With r2SCAN+rVV10, we obtain for the (100) surface of Sr2BeSb2 [Ibam] a surface energy of 0.51 J/m2.

With r²SCAN, we obtain for the (11-23) surface of PbMg8Si7F48 [R-3] (remark: may be polar) a surface energy of 0.92 J/m2.

With r²SCAN, we obtain for a (110) slab of Ti4NbOs [C2/m] a surface energy of 2.20 J/m2.

Calculations on the (110) surface of Ba3NTe [Pm-3m] with r²SCAN (remark: perhaps lowered by a distortion) yield a surface energy of 0.19 J/m2.

Calculations on the (0001) surface of Hf4In3C2 [P3m1] with r²SCAN yield a surface energy of 0.74 J/m2.

With r²SCAN, we obtain for a (110) slab of NbCoCuIn [F-43m] a surface energy of 1.75 J/m2.

Calculations on a (103) slab of CaNiN [P42/mmc] (no spin) with r²SCAN yield a surface energy of 1.54 J/m2.

Calculations on a (10-10) slab of hexagonal close-packed Ti with r²SCAN yield a surface energy of 2.24 J/m2. In experiments on Ti (P63/mmc), the mean surface energy is 1.7 J/m².

Calculations on a (010) slab of Ca3La2Ge5 [Cmcm] with r²SCAN yield a surface energy of 0.60 J/m2.

With r²SCAN, we obtain for a (10-10) slab of Sc3Mo4N8 [P63/mmc] a surface energy of 2.03 J/m2.

With r²SCAN, we obtain for the (20-21) surface of Ta2AlC MAX phase [P63/mmc] a surface energy of 2.41 J/m2.

Calculations on a (001) slab of Nb2AuN [Cmcm] with r²SCAN yield a surface energy of 1.85 J/m2.

Calculations on a (100) slab of Mg2Ti3O8 [P4332] with r²SCAN yield a surface energy of 1.09 J/m2.

With r²SCAN, we obtain for a (210) slab of B20 PdAl a surface energy of 1.83 J/m2.

Calculations on a (10-1) slab of Co3IrSi2P2 [P21] (no spin) with r²SCAN yield a surface energy of 1.90 J/m2.

Calculations on a (100) slab of FeIrAl2 [I4/mmm] with r²SCAN yield a surface energy of 2.10 J/m2.